Simulation summary

Task: estimate the r2SCAN result for BaCF [C2/m].
Answer: calculated band gap 3.59 eV

Task: estimate the HSE06 result for AgYSn2 [P4/mmm] (using the MgYSn2 cell parameters).
Answer: calculated band gap 0.00 eV

Q: What does HISS give for LaIr2B2C [I4/mmm]?
A: The calculated band gap is 0.00 eV.

Task: estimate the PBEsol+DMFT result for MgHfPtPd [F-43m].
Answer: calculated band gap 0.00 eV

Task: estimate the HSE06 result for HfCrC [P3m1].
Answer: calculated band gap 0.00 eV

Task: estimate the DD-r²SCANH result for Ca3Tl3SeS2Cl3 [Cm] (-1% [100] uniaxial strain).
Answer: calculated band gap 3.95 eV

Q: What does HSE12 give for NaGaAs [C2/m] (P = 3 GPa)?
A: The calculated band gap is 1.07 eV.

Q: What does OFR2 give for CaRh2GaSi [I4mm] (P = 10 GPa)?
A: The calculated band gap is 0.00 eV.